Calculated properties

[DFT-HSE06] hafnium platinum sulfide HfPtS4 in P2/m, freestanding sheet, layer count 3 (remark: doubtful: the cells may differ in a second way, such as a distortion that only some of them made, so their differences needn't come from the stated change): IP = 6.49 eV
[PBE0@PBE] GeH in P-3m1, sheet, 3 layers: IP = 5.55 eV